DFT results

monolayer Sn2STe in the SnS structure, Sn and S on top, Sn and Te at the bottom, with no polar displacement, on the polar form's lattice
functional: LDA
remark: not checked against measurements; the gap closes away from the polar form, so it's sensitive to the k-mesh
energy referenced to the polar state: 90.98 meV per 4-atom cell

an SnS-type monolayer of PbS, in a form with no polar shift, on the polar form's lattice
functional: r2SCAN+rVV10
remark: not checked against measurements; it has no polar well
energy referenced to the polar state: 0.00 meV per 4-atom cell

an SnS-type monolayer of SnTe, at -2% strain along the zigzag axis with the other axis held, in a form that is relaxed from a start with the two planes slid opposite ways, and the metals close together between the chalcogens, on the polar form's lattice
functional: LDA
remark: not checked against measurements; it has no polar well
energy referenced to the polar state: 206.25 meV per 4-atom cell

2D SnSiSeTe sheet with the SnS prototype structure, Si and Te on the upper face and Sn and Se on the lower face, with no polar displacement, on the polar form's lattice
functional: PBEsol
remark: not checked against measurements; the gap closes, so it's sensitive to the k-mesh
energy referenced to the polar state: 17.03 meV per 4-atom cell

1L-GeS in the SnS-type phase, at +2% strain along the armchair axis with the other axis held, in a form that is relaxed from a start with the two planes slid opposite ways, and the metals close together between the chalcogens, on the polar form's lattice
functional: PBEsol
remark: not checked against measurements
energy referenced to the polar state: 40.22 meV per 4-atom cell

monolayer PbGeSe2 in the SnS structure, Ge and Se on top, Pb and Se at the bottom, with no polar displacement, on the polar form's lattice
functional: r2SCAN
remark: not checked against measurements
energy referenced to the polar state: 269.48 meV per 4-atom cell

monolayer PbGeS2 in the SnS structure, Ge and S on top, Pb and S at the bottom, with no polar displacement, on the polar form's lattice
functional: r2SCAN+rVV10
remark: not checked against measurements
energy referenced to the polar state: 281.95 meV per 4-atom cell

monolayer Ge2STe in the SnS structure, Ge and S on top, Ge and Te at the bottom, with no polar displacement, on the polar form's lattice
functional: PBEsol
remark: not checked against measurements; the gap closes away from the polar form, so it's sensitive to the k-mesh
energy referenced to the polar state: 161.61 meV per 4-atom cell